Computed values

rev-vdW-DF2 predicts that MoW2Se3Te3 (P3m1) has an E_form of -0.14 eV/atom. BEEF-vdW predicts that Mo2Ga2C (P63/mmc) has an E_form of -0.16 eV/atom.